compound	case	method	remark	result
Si(100)-(2×1), with one H on each dimer atom, carrying the product of Mo(CO)6 → Mo(CO)5* + CO	reaction Mo(CO)5* + H2 → Mo(CO)4(H2)* + CO, supercell area of 1.18 nm²	r²SCAN+rVV10	not checked against measurements; a lower path may exist; the ligand could probably leave far faster unaided	barrier height measured from the adsorbed state 1.53 eV; transition-state level, with the zero of energy at the separated reactants 1.47 eV
methylated amorphous SiO2 with 2.8 Si-CH3/nm² and 1.4 OH/nm² (model of SiOCH)	reaction OctPO3H2 → C8H18O3P* + H* (by O-H scission, opening one of the surface's Si-O bonds; OctPO3H2 = octylphosphonic acid), supercell area of 2.90 nm²	ωB97M-V//r²SCAN+rVV10	r2SCAN+rVV10 missed its lab check on barriers; one patch of a glass that a learned potential made; the slab may have a lower form	barrier height measured from the adsorbed state 1.41 eV; transition-state level, with the zero of energy at the separated reactants -0.11 eV
amorphous HfO2 with 6.7 OH per nm², carrying the product of Ru(dmbd)(CO)3 → Ru(dmbd)(CO)2* + CO	reaction Ru(dmbd)(CO)2* + H2 → RuH(CO)2(dmbd·H)* (and then RuC8H12O2 leaves to the gas), 1.19 nm² cell	HSE06-D3(BJ)//r²SCAN+rVV10	not checked against measurements; one patch of a glass that a learned potential made; the precursor's own reaction is doubtful; the saddle may be that of another motion	barrier height measured from the adsorbed state 0.95 eV; transition-state level, with the zero of energy at the separated reactants 0.85 eV
H-covered Si(001)-2×1, with its top three layers of Ge	reaction H* + H* → H2(g) (recombinative desorption; both atoms leave one Ge atom) with both atoms from the first of two neighbouring top atoms that aren't dimerised (GeH-H and GeH-H), surface supercell of 2.36 nm²	r²SCAN+rVV10	this method missed its lab check on barriers	ΔE‡ 1.66 eV; energy barrier of the reverse surface reaction, from adsorbed products 0.59 eV
H-terminated Ge(100)-(2×1) with one H per dimer atom	reaction Ge-H* + Sn(NMe2)4 → Ge-Sn(NMe2)3* + HNMe2 (ligand exchange on a hydrogen-ended surface), surface supercell of 1.28 nm²	HSE06-D3(BJ)//r²SCAN+rVV10 with a ωB97M-V cluster correction	not checked against measurements	ΔE‡ (from the adsorbed state) 0.41 eV; ΔE‡ measured from the infinitely separated reactants -0.43 eV; energy barrier of the reverse surface reaction, from adsorbed products 1.34 eV; effective energy barrier including the desorption step (largest climb from any state to any later state) 0.41 eV
hydroxylated α-Al2O3 substrate, (0001) face, bridging OH site density 15.3 nm⁻²	reaction O-H* + GaEt3 → O-GaEt2* + C2H6 (first ligand exchange), surface supercell of 1.37 nm²	HSE06-D3(BJ)//r²SCAN+rVV10	r2SCAN+rVV10 missed its lab check on barriers; a higher saddle may lie on the way; a lower path may exist	ΔE‡ (from the adsorbed state) 1.30 eV; ΔE‡ measured from the infinitely separated reactants -0.05 eV; energy barrier of the reverse surface reaction, from adsorbed products 1.97 eV; effective energy barrier including the desorption step (largest climb from any state to any later state) 1.30 eV
bare Mo(110) surface	reaction MoCl5 → MoCl4* + Cl* at a full inhibitor layer of imidazole (bound by imidazole → C3H3N2* + ½ H2; 5.9 per nm²), supercell area of 1.54 nm²	optB88-vdW//r²SCAN+rVV10	not checked against measurements; the adsorbed precursor is ionized, so this holds only at about one per cell	barrier height measured from the adsorbed state 1.96 eV
H-precovered 4H-SiC(000-1) surface with bilayer steps, bare only where the reaction needs open sites	reaction SiCl4(g) → SiCl3* + Cl* (dissociative adsorption; SiCl3 goes to the C atom and Cl to the Si atom) at an atom of a step's edge and the lower terrace's nearest (bare Si and bare C), surface supercell of 2.62 nm²	RPBE//r²SCAN+rVV10	r2SCAN+rVV10 missed its lab check on barriers	ΔE‡ (from the adsorbed state) 0.80 eV; ΔE‡ measured from the infinitely separated reactants 1.04 eV; reverse activation barrier Ea(rev) 0.57 eV; Ea,overall (largest energy increase from any state to a later one) 1.04 eV